Calculated properties

Within DFT (PBE), 3C-SiC (ε_[110] = -2.4%, uniaxial) is found to have a hole effective mass (harmonic mean over directions) of 0.507 m_e, an E(ε) − E(0) of 9.055 meV/atom and a σ (uniaxial, tension positive) of -11.81 GPa. As measured, unstrained SiC (3C, F-43m) has a hole mass of 0.45 m_e.

trigonal Al$_{3}$PAs$_{2}$ [P3m1, #156] ((10-10) in-plane biaxial strain of -1%) was studied in WC, where its hole effective mass (harmonic mean over directions) equals 0.291 m_e.

MgZnO2 [P4/mmm] (+4.5% shear strain between [001] and [100]) was studied in DFT (PBEsol) (remark: doubtful), where its hole effective mass (harmonic mean over directions) equals 0.743 m_e.

hexagonal KZnSb [P-6m2, #187] was studied in DFT (PBEsol), where its hole effective mass (harmonic mean over directions) equals 0.120 m_e.

tetragonal AlBN$_{2}$ [P-4m2, #115] (+2% biaxial strain parallel to (110), zero out-of-plane strain) was studied in DFT (PBEsol), where its hole effective mass (harmonic mean over directions) equals 0.676 m_e, its E(ε) − E(0) equals 12.07 meV/atom and its average of the two in-plane principal stresses (tension taken as positive) equals 11.65 GPa.

zinc-blende ZnSe [F-43m, #216] (ε_[001] = +2%, uniaxial) was studied in DFT (LDA), where its hole effective mass (harmonic mean over directions) equals 0.195 m_e. In experiments on unstrained ZnSe (zincblende, F-43m), the hole mass is 0.6 m_e (300 K).

cubic ordered K$_{0.25}$Li$_{0.75}$I [Pm-3m, #221] was studied in rSCAN, where its hole effective mass (harmonic mean over directions) equals 0.761 m_e.

Within GLLB-SC, zinc-blende AlP is found to have a hole effective mass (harmonic mean over directions) of 0.394 m_e.

Within DFT (PBEsol), wurtzite BeS [P6$_{3}$mc, #186] is found to have a hole effective mass (harmonic mean over directions) of 0.572 m_e.

B1 BaS was studied in DFT (PBE), where its hole effective mass (harmonic mean over directions) equals 0.581 m_e.

Al2GaN3 [I4/mmm] was studied in DFT (r2SCAN), where its hole effective mass (harmonic mean over directions) equals 0.728 m_e.

rhombohedral CaCN$_{2}$ [R-3m, #166] ((0001) in-plane biaxial strain of -0.8%) was studied in DFT (PBEsol), where its hole effective mass (harmonic mean over directions) equals 0.812 m_e, its Hill shear modulus equals 19.34 GPa, its Hill Young's modulus E$_{H}$ equals 53.61 GPa, its stiffness matrix element C11 equals 106.2 GPa and its stiffness matrix element C12 equals 41.49 GPa.

akimotoite (MgSiO$_{3}$) (at 12 gigapascals) was studied in GLLB-SC, where its hole effective mass (harmonic mean over directions) equals 2.636 m_e.

Within DFT (LDA), rhombohedral LiYTe$_{2}$ [R-3m, #166] is found to have a hole effective mass (harmonic mean over directions) of 0.435 m_e, a Hill shear modulus of 23.70 GPa, a Hill Young's modulus E$_{H}$ of 59.32 GPa, a stiffness matrix element C11 of 79.53 GPa and a stiffness matrix element C12 of 22.47 GPa.

Within WC, tetragonal ordered Ga$_{0.5}$In$_{0.5}$N [P-4m2, #115] (remark: doubtful: the gap is so narrow that the bands may be inverted) is found to have a hole effective mass (harmonic mean over directions) of 0.104 m_e.

Ca3NSb [Pm-3m] (+0.8% uniaxial strain along [001]) was studied in DFT (PBEsol), where its hole effective mass (harmonic mean over directions) equals 0.144 m_e, its Hill shear modulus equals 52.70 GPa, its Hill Young's modulus E$_{H}$ equals 122.8 GPa, its E(ε) − E(0) equals 0.543 meV/atom and its σ (uniaxial, tension positive) equals 0.980 GPa.